DFT results

crystal	case	functional	remark	segregation energy from a substitutional site in bulk CuAl2 (negative if bound) (most stable site) [eV]
theta-phase CuAl2, (101)[010] symmetric tilt GB, Al on Cu site	boundary-plane supercell of 0.92 nm² containing one antisite atom	GGA-PBEsol	not checked against measurements; a lower structure of the clean boundary exists	-0.02